First-principles data

Q: What does LAK on r2SCAN geometries give for an O atom (bonded to 1 In and 2 Ga; 3.10 Å from the defect) at an O vacancy holding two H (charge 0; as two H on metals; the missing O was bonded to 2 In and 2 Zn; nearest metals In at 1.9 Å, In at 2.2 Å, Zn at 2.3 Å, Zn at 2.3 Å and Ga at 3.4 Å) in low-density amorphous InGaZnO4 (5.24 g/cm³) (remark: such values missed their lab check; a learned potential made the glass)?
A: The ¹⁷O quadrupolar coupling constant C_Q is 4.54 MHz.